r2SCAN on r2SCAN+rVV10 geometries run on adsorbate-free Ru (0001) facet, C atom (bonded to 3 H and Si; one of 3 alike) of intact adsorbed trimethyl(pyrrolidino)silane, at a coverage of 0.99/nm² finished: Q_Bader of C (ground state) = -0.64 e, peak-to-peak variation of the initial-state carbon 1s shift among like atoms = 0.13 eV
r2SCAN on r2SCAN+rVV10 geometries run on (101) face of alpha-cristobalite SiO₂ carrying 4.9 hydroxyls per square nanometre as single silanols, C atom (in C6H17HfN2O; bonded to 2 H, N and C; one of 2 alike) of the adsorbed product of the step O-Hf(NEtMe)3* + H2O → O-Hf(NEtMe)2(OH)* + HNEtMe (earlier: Hf(NEtMe)4 binds at O-H and loses NEtMe as HNEtMe), at a coverage of 0.61/nm² (remark: the product may have lower forms) finished: Q_Bader of C (ground state) = 0.38 e, Bader atomic charge q(C) in the core-hole final state, hole charge counted = -0.72 e, gain in QTAIM electron population of the adsorbate due to the core hole (exaggerates the charge transfer) = 0.07, peak-to-peak variation of the initial-state carbon 1s shift among like atoms = 0.12 eV
r2SCAN on r2SCAN+rVV10 geometries run on amorphous HfO2 with 6.7 OH per nm², C atom (bonded to 3 H and C) of intact adsorbed MeCHO, coverage 0.84 per nm² (remark: one small patch, and a learned potential made the glass; a bond of the surface opens) finished: Q_Bader of C (ground state) = 0.04 e, Bader atomic charge q(C) in the core-hole final state, hole charge counted = -1.13 e, gain in QTAIM electron population of the adsorbate due to the core hole (exaggerates the charge transfer) = 0.18